1. orthorhombic TiZr3N2 in #38: rSCAN (remark: doubtful: it includes the strain energy of another functional's geometry) energy of mixing from Zr2N and Ti2N in the Pnnm structure 35.80 meV/atom
2. CaPdTe in F-43m: r2SCAN-L mean electron mass 0.06 electron masses
3. hexagonal Ti2Hf in #189: HSE06 hybrid DFT calculated band gap 0.00 eV
4. tetragonal AlScPAs in #115: PET-OMAD-S (machine-learned potential) volume 24.0 Å³ per atom
5. LiAgAl2 in P4/mmm: r2SCAN meta-GGA density of states within about 0.2 eV of the Fermi level 0.282 states/eV per atom, mean Fermi velocity 7.592 10⁵ m/s, Drude plasma energy (mean over directions) 6.199 eV, Drude plasma energy (in the basal plane) 6.801 eV, Drude plasma energy (along c) 4.774 eV, resistivity times mean free path, ρλ (mean over directions) 12.87 10⁻¹⁶ Ω m²
6. tetragonal GaCu2Mg in #123: r2SCAN-L density of states within about 0.2 eV of the Fermi level 0.281 states/eV per atom, mean Fermi velocity 10.60 10⁵ m/s
7. rhombohedral TlLiNaSb in #160: PET-OMat-S (machine-learned potential) lowest optical phonon at the zone centre (negative if imaginary) 74.20 cm⁻¹
8. rhombohedral Y2SiSe in #166: r2SCAN meta-GGA (remark: doubtful) resistivity at 300 K 33.9 μΩ cm
9. rhombohedral SnPbTe2 in #160: optB88-vdW volume 35.2 Å³ per atom
10. rhombohedral Al2Ga5P3Sb4 in #160, +1.5% biaxial strain parallel to (0001): r2SCAN meta-GGA (remark: without LO-TO splitting) top optical phonon 435 cm⁻¹
11. tetragonal V2HfN in #129: OFR2 volume 12.6 Å³ per atom
12. monoclinic Ga3BiSe6 in #6: r2SCAN+D3(BJ) (remark: without LO-TO splitting) top optical phonon 299 cm⁻¹